Simulation summary

Pd3Y2In (No. 123) by PBEsol => ΔEf -0.8 eV/atom
Bi5PbHg2 (No. 8), (010) in-plane biaxial strain of +2.4% by PBEsol => maximum distance from Hg to its first-shell neighbors 4.022 angstrom, strain perpendicular to the (010) plane -3.183 %
MoNbS4 (No. 160), under +4.5% shear between [11-20] and [1-100] by GFN1-xTB (tight binding) => electronic density of states near the Fermi level (within about 0.2 eV) 0.731 states/eV per atom
SnInMgSb (No. 99), +1.5% [001] uniaxial strain, lateral dimensions fixed by r²SCAN => theoretical band gap 0.0 eV
WIr3O8 (No. 71) by MACE-MPA-0 (machine-learned potential) => min. optical phonon freq. at Γ (imag. as negative) 97.92 cm-1
fcc Cu by GFN1-xTB (tight binding) => compression modulus 72 GPa; vs experimental value: bulk modulus 140 GPa (293 K, soft)
Sr2VNbO6 (C2/m), spins ferromagnetic by r²SCAN (remark: doubtful: it includes the strain energy of another functional's geometry) => ΔEf -3.2 eV/atom
Mg4RuAg3 (P4/mmm) by r²SCAN => ΔEf -0.1 eV/atom
MgCN2 (No. 194) by HSE06 => theoretical band gap 4.9 eV
HfTiAg3 (P4mm) by PET-OMat-S (machine-learned potential) => elastic stiffness c44 68.06 GPa, Poisson's ratio from the Hill-averaged bulk and shear moduli 0.352
C24H12B2N4S4 (P-1), at 1.5 GPa by HSE06+D3(BJ) => theoretical band gap 1.2 eV
IrIn2 (Fm-3m), on the lattice of IrPb2 by MACE-MPA-0 (machine-learned potential) => polycrystalline P-wave velocity 2.487 km/s, polycrystalline shear wave velocity 1.273 km/s, θD from the mean sound velocity 145.1 K